Calculated properties

a (001) superlattice of rutile TiO2 and SiO2, 3 and 1 cation planes in turn, stress-free, space group Amm2, the ideal rutile cell's axes a ≤ b, single domain at 0 K and fixed strain by r²SCAN+rVV10 with PBEsol's Born charges and ε∞ (remark: this method missed its lab check; the cell is polar, so this may be a frozen ferroelectric's response; undoped rutile TiO2 comes out much too soft) -> out-of-plane dielectric constant between fields of ±1 MV/cm 81.4, induced polarization perpendicular to the layers at E = 1 MV/cm 7.12 μC/cm², energy storage density (ESD) for a cross-plane field of 1 MV/cm 3.50 J/cm³
an O vacancy holding two H in amorphous In-Ga-Zn oxide (In:Ga:Zn = 1:3:2), mean over sites by HSE06 (relaxed in HSE06) (remark: a learned potential made the glass; not checked against measurements) -> reaction energy of H₂ gas with the vacancy to fill it, per H atom, charge 0 empty and 0 filled, Fermi level at the conduction band edge (CBM), negative if favorable 0.27 eV, reaction energy of H₂ gas with the vacancy to fill it, per H atom, charge +2 empty and 0 filled, Fermi level at the conduction band edge (CBM), negative if favorable -0.07 eV
α-quartz SiO₂, O-site F, total magnetic moment 1 μB for q = 0 and 0 μB for q = -1, metastable configuration at q = -1 by DFT-HSE06 (remark: one charge is never the lowest (negative U); such barriers missed their lab check, and real ones can be far lower) -> classical barrier for electron capture at charge state 0 (configuration-coordinate diagram) 0.01 eV, Marcus activation energy for electron capture by the defect in charge state 0 0.01 eV
diamond cubic Si (space group Fd-3m), complex of a substitutional Sb impurity and a substitutional Se impurity, charge +1, atom: Se with 3 Si at 2.40 Å, part of the defect by PBEsol ΔSCF on r²SCAN geometries (remark: such values missed their lab check, which had only other elements; one k-point can split like atoms by about 0.3 eV; less sure, as charge may have moved towards the hole) -> Se 3d core-level binding energy shift relative to substitutional Se on the Si site in charge state 0 0.06 eV
bare Mo(110), ordered monolayer of the thiol C4H10S (R-SH → RS* + ½ H2, R = butyl), 3.58 molecules per nm², 1 per cell by optB88-vdW on rev-vdW-DF2 geometries (remark: not checked against measurements; noisy by about 0.05 eV) -> work function Φ of the uncoated substrate 4.86 eV
a free-standing (110) film of 8 cation layers cut from polar orthorhombic (Pca21) HfO2, polar axis c, at +3% biaxial strain, bare by r²SCAN+rVV10 (remark: this method missed its lab check) -> relative change in interlayer spacing from the bulk value for cation layers 1 and 2 (layer 1 at the surface, mean of the two faces) -20.3 %, relative change in interlayer spacing from the bulk value for cation layers 2 and 3 (layer 1 at the surface, mean of the two faces) 9.3 %, relative change in interlayer spacing from the bulk value for cation layers 3 and 4 (layer 1 at the surface, mean of the two faces) -7.0 %, relative change in interlayer spacing from the bulk value for cation layers 4 and 5 (layer 1 at the surface, mean of the two faces) 4.3 %
reactant complex of the gas-phase reaction HfCpCl3 + Si(OH)(NH2)3 → Hf(OSi(NH2)3)Cl3 + CpH, singlet; second reactant: a molecular model of a silanol on nitride; surface modeled: silicon nitride by PW6B95-D3(BJ)//ωB97X-D3(BJ) (remark: not checked against measurements) -> enthalpy at 298 K with respect to the infinitely separated reactants -108.9 kJ mol⁻¹
Cu₂O(100) slab with 5.6 bridge-bonded OH per nm² (native Cu oxide model), reaction HfCl4 → HfCl3* + Cl* at a full inhibitor layer of ethanol (bound by EtOH + OH* → C2H5O* + H2O; 5.6 per nm²), less one molecule per cell,, cell footprint 1.43 nm² by optB88-vdW//r²SCAN+rVV10 (remark: not checked against measurements; a higher saddle may lie on the way) -> ΔE‡ relative to the separated reactants -0.71 eV, activation barrier from the adsorbed state 0.19 eV, shift of the transition-state energy by the inhibitor, inhibited less uninhibited surface, each at its best site 0.28 eV
amorphous In-Zn-O with In:Zn = 1:1, O atom (bonded to 3 In and 1 Zn; 3.70 Å from the defect) at interstitial H (charge +1; as a hydroxyl; nearest metals In at 2.6 Å, In at 2.6 Å, In at 2.7 Å, In at 2.8 Å and In at 2.8 Å) by HSE06 on r²SCAN geometries (remark: such values missed their lab check; a learned potential made the glass; includes a lasting rearrangement of the glass) -> ¹⁷O NMR quadrupolar coupling parameter C_Q 1.78 MHz
tetragonal (P42/nmc) HfO2 with Y on 12.5% of the cation sites and compensating vacancies on 3.12% of the O sites, with the dopants clustered on neighbouring sites, fully relaxed Hf₂₈Y₄O₆₂ supercell by r²SCAN+rVV10 -> mean Bader charge on Y atoms 2.24 e, mean Bader charge on Hf atoms 2.73 e, mean Bader charge on O atoms -1.38 e
a-Al₂O₃ with an OH site density of 7.2 sites/nm², reaction O-[C4H12NSi]* + MoO2Cl2 → O-MoOCl2(O[C4H12NSi])* at a full inhibitor layer of bis(dimethylamino)dimethylsilane (bound by SiMe2(NMe2)2 + H* → SiC4H12N* + C2H7N; 1.8 per nm²), less one molecule per cell,, cell footprint 1.11 nm² by optB88-vdW//r²SCAN+rVV10 (remark: not checked against measurements; one patch of a glass that a learned potential made; other bonds change too; the slab has a lower form) -> ΔE_rxn (separated reactants → adsorbed products) -1.09 eV
gaseous FeI2⁻, quartet, anion of: iron diiodide by ωB97X-D3(BJ) -> E_ZPE 0.035 eV
gas-phase reaction MoH(NMe2)3 → Mo(NMe2)2 + HNMe2 by ωB97M-V//PBE0-D3(BJ) (remark: not checked against measurements; a ground state's spin is unsure) -> reaction enthalpy change, ΔH_rxn (298 K) 178.0 kJ mol⁻¹, reaction free energy at 298 K and 1 bar 130 kJ mol⁻¹, reaction free energy at 500 K and 1 bar 95 kJ mol⁻¹, reaction free energy at 700 K and 1 bar 62 kJ mol⁻¹
CH₂N/W(110) by RPBE//rev-vdW-DF2 (remark: the same calculation in rev-vdW-DF2 missed its lab check) -> formation energy w.r.t. CH₄(g) + NH₃(g) + H₂(g) 0.49 eV
Pb dissolved interstitially in a-SiCN:H with 39% H, Fermi level in the centre of the gap by r²SCAN+rVV10 on r²SCAN geometries (remark: not checked against measurements; the glass is a bond-switching model; no lower charge was tried) -> preferred charge state 0.00 e
gas-phase dissociative electron attachment e⁻ + SiF(NMe2)2 → Si(NMe2)2 + F⁻ by r²SCAN-D4//ωB97X-D3(BJ) (remark: not checked against measurements) -> 0 K thermochemical threshold energy 1.60 eV
O interstitial in low-density amorphous InGaZnO₄ (5.53 g/cm³), site hosting a peroxo group at defect charge 0, one O neighboring Ga at 1.99 Å and Zn at 2.10 and 2.43 Å, its partner Zn at 1.98 and 2.01 Å, Fermi level at the bottom of the conduction band, with respect to 1/2 O₂ by HSE06 (relaxed in HSE06) (remark: a learned potential made the glass; not checked against measurements, and a related check on crystals missed; one site in one model) -> defect formation energy E^f[X^q] for q = 0 0.30 eV, defect formation energy E^f[X^q] for q = -2 -1.76 eV
the reaction CH2C(CH2)NC(CH2)N* → CH2C(CH2)N* + CH2CN* on Ni-terminated δ-Ni2Si(100) (axes b < a < c) by RPBE//rev-vdW-DF2 -> ETS − EIS, with the adsorbed reactant as initial state 0.96 eV
IrSi (space group Pnma), C migration by the interstitial mechanism, in the slowest direction, along [010] by r²SCAN + harmonic transition-state theory (remark: not checked against measurements) -> log10 diffusivity (m²/s, T = 100 °C) -27.7, log10 diffusivity (m²/s, T = 400 °C) -18.1, log10 diffusivity (m²/s, T = 800 °C) -13.7, apparent activation energy of the diffusion coefficient at 400 °C 1.59 eV, base-10 logarithm of the Arrhenius prefactor for diffusion in m²/s at 400 °C -6.2
reaction SiH3OC(CH3)(CHC(CH3)(O))* → SiH2OC(CH3)(CHC(CH3)(O))* + H* on Sc/Si-terminated ScSi(010) (axes c < a < b) by optB88-vdW//rev-vdW-DF2 (remark: the same calculation in rev-vdW-DF2 missed its lab check; the program warned about an electronic state; a lower, chelated state may have been missed; it probably has a faster way to split) -> ETS − EIS, with the adsorbed reactant as initial state 0.41 eV
C in an interstitial site at the Al₃Sc(111)–Ti(0001) coincidence boundary, A = 0.87 nm² per solute, coincidence lattice of 1:4 surface meshes, azimuthal rotation 0°, Ti strained by -1.6% and -1.6% by DFT-PBEsol (remark: not checked against measurements; an idealized interface, with no sites tried inside the Ti) -> E_seg,min (bulk interstitial reference in Al₃Sc, negative = bound) -1.40 eV
cyclo[C(CH)CCCHCH] adsorbed on Si-terminated NiSi2(111) by optB88-vdW//rev-vdW-DF2 (remark: the same calculation in rev-vdW-DF2 missed its lab check) -> formation energy relative to CH₄(g) and H₂(g) 8.16 eV
monoclinic ZrO2 (space group P21/c), F on O's site, charge 0, spin 1/2, on the O site with 3 Zr at a mean 2.09 Å, about C1 symmetry, nucleus: Zr with 7 O at 2.06 to 2.29 Å, 5.73 Å from the atom with the most spin by r²SCAN on HSE06 geometries (remark: hardly checked against measurements for such a metal; the orbital term is left out, and may be large; the isotropic part lacks core polarization; in a test radical the isotropic part was over 25% off the all-electron value) -> anisotropic component (A∥ − A_iso)/2 of the ⁹¹Zr hyperfine tensor 0.49 MHz
amorphous In-Ga-Sn-Zn oxide (In:Ga:Sn:Zn = 2:1:1:2) by DFT-r2SCAN (remark: a learned potential made the glass; not checked against measurements) -> share of Sn atoms that are 5-coordinate 15 %, share of Sn atoms that are 6-coordinate 85 %
clean germanium (001) surface with a 2×1 reconstruction, reaction Ga (adatom) + Ge (top layer) → Ga (top layer) + Ge (adatom) (an adatom's exchange into the top layer), cell cross-section 2.56 nm² parallel to the surface by HSE06-D3(BJ)//r²SCAN+rVV10 (remark: not checked against measurements) -> activation energy 0.93 eV, Ea,rev 0.56 eV
orthorhombic RhSi, crystal structure from r2SCAN, cell edges b, a, c in order of increasing length by DFT-r2SCAN -> areal ballistic conductance for transport normal to the (001) plane 0.241 ×10¹⁵ S/m², areal ballistic conductance for transport normal to the (100) plane 0.118 ×10¹⁵ S/m², areal ballistic conductance for transport normal to the (010) plane 0.378 ×10¹⁵ S/m², areal ballistic conductance for transport normal to the (110) plane 0.334 ×10¹⁵ S/m², areal ballistic conductance for transport normal to the (101) plane 0.179 ×10¹⁵ S/m², areal ballistic conductance for transport normal to the (011) plane 0.360 ×10¹⁵ S/m²
aqueous cleavage of the In-O bond of [In(OH)3-OSi(OH)3]⁻ (a cluster model of a silicate of In) by water, extra explicit H2O: 3, medium: pure water, reaction: hydrolysis by r²SCAN-D4/SMD//B3LYP-D4 (remark: this method missed its lab check; the change with temperature is unreliable; the metal has fewer neighbors than in many solids, so may react far more easily than its film; the metal may hold too few waters; ωB97M-V's barriers on metals are below measured ones; forms with a further bridge, which can be much lower, were left out) -> base-10 logarithm of the per-bond Eyring rate (s⁻¹) in neat water at 80 °C 9.3, base-10 logarithm of the per-bond Eyring rate (s⁻¹) in neat water at 160 °C 8.6
gas-phase dissociation HfCl4(NMe3) → HfCl3(NMe3) + Cl by r²SCAN-D4//ωB97X-D3(BJ) (remark: not checked against measurements) -> bond dissociation energy at 0 K 5.10 eV
silver subfluoride (Ag₂F) (space group P-3m1), structure optimized with r2SCAN by LAK -> areal ballistic conductance for transport normal to the (0001) plane 0.145 ×10¹⁵ S/m², areal ballistic conductance for transport normal to the (10-10) plane 0.385 ×10¹⁵ S/m², areal ballistic conductance for transport normal to the (11-20) plane 0.393 ×10¹⁵ S/m², areal ballistic conductance for transport normal to the (10-11) plane 0.359 ×10¹⁵ S/m²
Ca-doped monoclinic Hf₀.₅Zr₀.₅O₂ (P21/c) with Ca on 3.12% of cation sites and charge-compensating vacancies on 1.56% of O sites, 0% biaxial strain relative to the polar phase's (111) plane, lowest-energy orientation for this phase, one Zr₁₆Hf₁₅CaO₆₃ SQS cell by DFT-PBEsol (remark: not checked against measurements; the monoclinic phase is strongly distorted) -> energy relative to the polar orthorhombic Pca2_1 film 40.0 meV per formula unit
Ge-substituted 4H-SiC (P63mc, 2.08% of Si atoms replaced, dopant density 1.0×10²¹ cm⁻³), charge-neutral periodic doping, hexagonal site bonded to 4 carbon atoms, cell fixed to the undoped r2SCAN lattice, dopant site symmetry 3m, no spin-orbit interaction by DFT-r2SCAN (remark: not checked against measurements; another form is close in energy, and other methods may prefer it) -> free-carrier-to-dopant ratio n_free/N_dop (carriers in host bands) 0.00
isolated neutral Ag–I diatomic system, lowest-energy spin-unrestricted solution found by scalar-relativistic r²SCAN -> excess of α over β electrons at an interatomic distance of 1.6 Å 0.00, excess of α over β electrons at an interatomic distance of 1.8 Å 0.00, excess of α over β electrons at an interatomic distance of 2 Å 0.00, excess of α over β electrons at an interatomic distance of 2.2 Å 0.00, excess of α over β electrons at an interatomic distance of 2.4 Å 0.00